Computed values

crystal  space group  system  theory  remark  result
Ba3Sc4O9  R-3  (01-12) face, terminated by a half layer of BaO over O, from the bulk band edges  HSE06  -  ionization potential 5.02 eV
Zn2TeSe  P-4m2  tellurium antisite on the zinc site  r²SCAN+rVV10 with HSE06 band edges  -  unpaired electrons (charge +2) 0.00; unpaired electrons (charge +1) 1; unpaired electrons (charge 0) 0.00; unpaired electrons (charge -1) 1; unpaired electrons (charge -2) 0.00
Ba2Si3O8  P21/c  (100) face, terminated by O over Ba  r²SCAN  -  outer atoms move out from slab middle (O) -0.08 Å
Ga1.25Sc0.75O3  C2/m  random alloy  r²SCAN  -  volume 11.1 Å³ per atom
Ca3CrN3  Cmcm  (010) face, terminated by Ca over Ca2N3, from the bulk band edges  HSE06  The ionisation energy lies outside the usual range, so it may be wrong  ionization potential 2.34 eV
Zn0.867Pd0.133S  F-43m  random alloy  r²SCAN  -  mean sizes of spin moments in atomic spheres (Pd) 0.30 μB
h-BN  P63/mmc  N on B's site  r²SCAN+rVV10 with HSE06 band edges  further charges may be stable; The perfect crystal gains by a distortion that a defect or a carrier set off in another calculation, so it is probably unstable at 0 K, and these numbers are for the undistorted form  transition level above valence band (+2/+1) 0.36 eV; transition level below conduction band (+2/+1) 4.51 eV; transition level above valence band (+1/0) 1.86 eV; transition level below conduction band (+1/0) 3.01 eV
Y2Se3  Fddd  (001) face, terminated by YSe2 over Y2Se2, from the bulk band edges  r²SCAN+rVV10  -  electron affinity 3.68 eV
gamma-Cu2V2O7  -  (001) face, terminated by Cu over O, from the bulk band edges  r²SCAN  -  electron affinity 5.54 eV
SbO(AsO4)  P212121  self-trapped electron  r²SCAN  no self-trapped carrier was found  trapping energy 0.00 eV
SrGeTeO6  P312  (0001) face, terminated by a half layer of Sr over 3 O, from the bulk band edges  r²SCAN  -  electron affinity 0.78 eV
Sb(SO4)2  P-3m1  -  r²SCAN+rVV10  -  nearest neighbours (S–O) 1.42 Å; nearest neighbours (Sb–O) 2.08 Å
beta-Ga2O3  C2/m  pair made of an oxygen self-interstitial and an oxygen self-interstitial  HSE06  -  binding energy (positive if they attract) (Fermi level at the host's own trapped hole's level) 0.01 eV; binding energy (positive if they attract) (Fermi level at mid-gap) 0.25 eV; binding energy (positive if they attract) (between neutral defects) 0.25 eV
Cu2Al2TeS3  C2  tellurium vacancy  HSE06  -  transition level above valence band (+2/0) 0.58 eV; transition level below conduction band (+2/0) 1.80 eV; transition level above valence band (0/-1) 1.90 eV; transition level below conduction band (0/-1) 0.48 eV; transition level above valence band (-1/-2) 2.00 eV; transition level below conduction band (-1/-2) 0.38 eV
W2SeS3  Pm  hydrogen interstitial defect  r²SCAN+rVV10 with HSE06 band edges  -  zero phonon line (hole capture at charge 0) 1.05 eV; relaxation energy (hole capture at charge 0) 0.09 eV; mean phonon energy (hole capture at charge 0) 26 meV; lower bound on the Huang Rhys factor (hole capture at charge 0) 3.4; classical barrier to nonradiative capture (hole capture at charge 0) 2.61 eV; emission peak if radiative (hole capture at charge 0) 0.96 eV
AgMg2InSe4  Cm  magnesium vacancy, Wyckoff position 2a at (0.23, 0, 0.58), chemical potentials most favourable to the defect  r²SCAN+rVV10 with HSE06 band edges  -  formation energy with Fermi level in mid gap 1.08 eV
matlockite-type LaOCl  -  (103) face, terminated by Cl over LaO, from the bulk band edges  HSE06  -  electron affinity 1.31 eV
Cu2GaAlSe2S2  C2  nitrogen incorporated on the selenium sublattice  r²SCAN with HSE06 band edges  further charges may be stable  unpaired electrons (charge 0) 1; unpaired electrons (charge -1) 0.00
Ru0.5Co0.5  P63/mmc  random alloy  r²SCAN  -  energy of formation 0.17 eV per atom
Y2Pd5Si2  P4/mmm  (001) face, terminated by a half layer of Y over Si  r²SCAN  -  work function 2.99 eV
Pt3Sb  I4/mmm  -  r²SCAN  -  calculated band gap with spin-orbit coupling 0.00 eV
Cu2CdSnSe3S  Cm  (001) face, terminated by a half layer of Cu over 2 Se and, on the other side, terminated by a half layer of Cu over SeS  r²SCAN  -  mean surface energy 0.28 J/m²; mean tensile surface stress averaged over directions 0.0 N/m
CdZnGe2As4  I-4  (001) face, terminated by a half layer of CdGe over 2 As, from the bulk band edges  HSE06  -  ionization potential 4.56 eV
C12H16CuN4O4  P21/c  (010) surface, ending in half a plane of H over H, H, H, O, CO, C, C2H3, C, N, CuC2H2N2, N, C, C2H3, C, CO, O, H, H, H, 2 H and H, from the bulk band edges  r²SCAN+rVV10  -  ionization potential 4.69 eV